First-principles data

Formula; Space group; Case; Functional; Density of states within about 0.4 eV of the Fermi level [states/eV per atom]
intermetallic Ni2Pd8Ga; C2/m; no spin; r2SCAN; 1.419